At the transition-state theory on optB88-vdW//r2SCAN+rVV10 level, methanethiol adsorbed on methyl-terminated amorphous SiO2 with residual OH (2.8 Si-CH3 and 1.4 OH per nm²), a model of SiOCH (1.45 nm² slab cell, gas phase at 10 Pa) (remark: not checked against measurements; one patch of a glass that a learned potential made; the slab may have a lower form) shows a log10 θ_eq of the intact molecule at 250 °C, neglecting reactions of -5.8.